{"formula": "NiAs-type IrSn", "xc": "DFT-r2SCAN", "resistivity at 300 K [μΩ cm]": 9.8}
{"formula": "ThNiIn", "sg": "P-62m", "xc": "DFT-r2SCAN", "resistivity at 300 K [μΩ cm]": 55.0}
{"formula": "YNi4P2", "sg": "P42/mnm", "xc": "DFT-r2SCAN", "resistivity at 300 K [μΩ cm]": 49.0}
{"formula": "A7 P", "sg": "R-3m", "xc": "DFT-r2SCAN", "resistivity at 300 K [μΩ cm]": 39.0}
{"formula": "hexagonal Ho2NiAs2", "sg": "P63/mmc", "xc": "DFT-r2SCAN", "resistivity at 300 K [μΩ cm]": 67.0}
{"formula": "trigonal LiSmCu2P2", "sg": "P-3m1", "xc": "DFT-r2SCAN", "resistivity at 300 K [μΩ cm]": 34.0}
{"formula": "LaAl2Ge2", "sg": "P-3m1", "xc": "DFT-r2SCAN", "resistivity at 300 K [μΩ cm]": 24.0}
{"formula": "Zr3NiN", "sg": "Cmcm", "xc": "DFT-r2SCAN", "resistivity at 300 K [μΩ cm]": 33.0}
{"formula": "tetragonal Gd2BiO2", "sg": "I4/mmm", "xc": "DFT-PBEsol", "resistivity at 300 K [μΩ cm]": 54.0}
{"formula": "orthorhombic NdPdGe2", "sg": "Cmcm", "xc": "DFT-r2SCAN", "resistivity at 300 K [μΩ cm]": 30.0}
{"formula": "HfSb", "sg": "P213", "xc": "DFT-r2SCAN", "resistivity at 300 K [μΩ cm]": 21.0}
{"formula": "orthorhombic TiNi2Cu", "sg": "Pmmn", "xc": "DFT-r2SCAN", "resistivity at 300 K [μΩ cm]": 14.0}
{"formula": "L12 CoPt3", "xc": "DFT-PBEsol", "resistivity at 300 K [μΩ cm]": 7.7}
{"formula": "orthorhombic ZrRh", "sg": "Pnma", "xc": "DFT-r2SCAN", "resistivity at 300 K [μΩ cm]": 32.0}
{"formula": "tetragonal MgPdAu2", "sg": "P4/mmm", "xc": "DFT-r2SCAN", "resistivity at 300 K [μΩ cm]": 4.8}
{"formula": "delta-Ni5Ga3", "xc": "DFT-r2SCAN", "resistivity at 300 K [μΩ cm]": 14.0}
{"formula": "hexagonal SmPd2Al3", "sg": "P6/mmm", "xc": "DFT-r2SCAN", "resistivity at 300 K [μΩ cm]": 15.0}
{"formula": "orthorhombic TaW", "sg": "Imma", "xc": "PBEsol + SOC", "resistivity at 300 K [μΩ cm]": 7.4}
{"formula": "half-Heusler MgPtSb", "sg": "F-43m", "xc": "DFT-r2SCAN", "resistivity at 300 K [μΩ cm]": 12.0}
{"formula": "orthorhombic Y3Ru2Ge3", "sg": "Cmcm", "xc": "DFT-r2SCAN", "resistivity at 300 K [μΩ cm]": 78.0}
{"formula": "monoclinic Ni3PdSi4", "sg": "P21/m", "xc": "DFT-r2SCAN", "resistivity at 300 K [μΩ cm]": 14.0}
{"formula": "tetragonal Mg3PtAu2", "sg": "P4/mmm", "xc": "DFT-r2SCAN", "resistivity at 300 K [μΩ cm]": 6.7}
{"formula": "CaCu5-type NdPt5", "xc": "DFT-r2SCAN", "resistivity at 300 K [μΩ cm]": 22.0}
{"formula": "cubic PdAg7", "sg": "Fm-3m", "xc": "DFT-r2SCAN", "resistivity at 300 K [μΩ cm]": 2.2}